DFT results

## ordered Ga2SeTe0.5S1.5 (P1)
PBEsol results
remark: doubtful
low-frequency dielectric constant: 11.6

## Ag2CoAl3 (P4/mmm)
PET-OMat-S (machine-learned potential) results
formation energy per atom: -0.22 eV/atom

## Ta2VC3 (P4/nmm)
r2SCAN results
V/N: 10.5 Å³ per atom

## SrGaAlS4 (P4/nbm)
PBEsol results
hole effective mass (harmonic mean over directions): 0.871 m0
arithmetic mean of the Voigt and Reuss shear moduli: 23.82 GPa
modulus of elasticity (Hill average): 59.29 GPa
C11: 63.98 GPa
C12: 20.62 GPa

## PbGe2Si5 (Pmm2)
HSE06 results
remark: without LO-TO splitting
highest Γ-point phonon frequency: 473 cm⁻¹

## LaPtCu4 (F-43m)
r²SCAN+SOC results
formation energy per atom: -0.30 eV/atom

## Sn2PtSe6 (P-31m)
DD-RSH-CAM results
theoretical E_g^dir: 1.763 eV

## FrPtClF5 (Cm)
optB88-vdW results
remark: doubtful: it includes the strain energy of another functional's geometry
ΔH_mix relative to FrPtF6 (R-3m) and FrPtCl6 (R-3m): -6.940 meV atom⁻¹

## Mg4AsSe2Cl (I4/mmm)
HSE06 results
max. Γ phonon freq. (computed cell): 279.4 cm⁻¹

## SrLa2Hg3 (P4/mmm), shear strain of +3% between the [100] and [001] directions
r²SCAN+SOC results
theoretical band gap: 0.00 eV

## BaIrPdO6 (P312), (0001) in-plane biaxial strain of -0.8%
BLYP results
near-Fermi-level density of states (DOS, window half-width ≈ 0.2 eV): 0.340 states/eV per atom
electron spin polarization in an energy window around E_F: 10.55 %
maximum spin magnetic moment on a single atom: 1.315 Bohr magnetons

## Sn2GeSi (P3m1), +1.5% biaxial strain in the (11-20) plane, other dimensions held
HSE12s results
near-Fermi-level density of states (DOS, window half-width ≈ 0.2 eV): 0.148 states/eV per atom

## MgHg2S3 (Cc), +3.6% uniaxial strain along [010]
PBEsol results
V/N: 24.5 Å³ per atom

## Ba5SrSSe3Te2 (Cm)
HSE06 results
remark: doubtful: it includes the strain energy of another functional's geometry
ΔH_mix relative to Ba6SSe3Te2 (C2/m) and Sr6SSe3Te2 (C2/m): 3.003 meV atom⁻¹

## WC-type molybdenum phosphide, (11-20) in-plane biaxial strain of -1.5%
HSE06 results
near-Fermi-level density of states (DOS, window half-width ≈ 0.2 eV): 0.291 states/eV per atom
⟨v_F⟩: 7.807 10⁵ m/s
E_strain: 10.90 meV atom⁻¹
mean in-plane stress σ_∥ (positive = tensile): -8.327 GPa

## Ta2MoCo (P4/mmm)
r2SCAN results
remark: without LO-TO splitting
highest Γ-point phonon frequency: 259 cm⁻¹